Simulation summary

compound	space group	case	method	remark	result
K2SrBe2F8	R-3m	Ga substituting for Be, 1 in 8	HISS	-	calculated largest eigenvalue gap in the neighborhood of the Fermi level 6.081 eV; calculated gap between the highest occupied and lowest unoccupied levels 2.772 eV; total spin moment per cell 1 Bohr magnetons
In3GaSe3S	-	freestanding sheet	HSE	-	calculated largest eigenvalue gap in the neighborhood of the Fermi level 2.332 eV; calculated gap between the highest occupied and lowest unoccupied levels 2.332 eV
AuCoS2	R-3m	(10-10) surface, 5.7 Å film	HSE	-	calculated VBM–CBM gap 0.00 eV
ZrCoCu2	I4/mmm	-	GGA-PBEsol	without LO-TO splitting	highest optical phonon frequency at Γ 249 cm-1
LuSc3Ni2Ga2	I4mm	-	BEEF-vdW	-	density of states within about 0.4 eV of the Fermi energy 0.637 states/eV per atom
PdSn5	Fmmm	Co_Pd, on 1 of 4 sublattice sites	HSEsol	-	density of states within about 0.4 eV of the Fermi energy 0.424 states/eV per atom
In3AlAs2Sb2	Pm	Pb_In (site 3 of 3), on 1 of 12 sublattice sites	GGA-PBEsol	-	calculated gap between the highest occupied and lowest unoccupied levels 0.000 eV
In2GaP2As	I-4m2	-	WC	-	calculated largest eigenvalue gap in the neighborhood of the Fermi level 0.303 eV; calculated gap between the highest occupied and lowest unoccupied levels 0.303 eV
Al2PAs	C222	Sn_As (site 2 of 2), on 1 of 18 sublattice sites	r²SCAN	-	cell length a 5.587 Å; b lattice parameter 16.73 Å; c 5.609 Å; average distance from the impurity site to the 4 nearest atoms 2.609 Å; per-atom volume change ΔV/V0 0.796 %
MgCd3SSe3	Cm	(010) facet, 8.5 Å slab	PET-MAD-S 1.6 (machine-learned potential)	-	surface energy γ 0.38 J/m^2
Ag2SbTe2Se	Cmc21	-	r²SCAN	-	volume per atom 30.7 A^3/atom
Ba2MgAu6Si	R-3m	-	r²SCAN	-	cell length a 6.794 Å; c 18.36 Å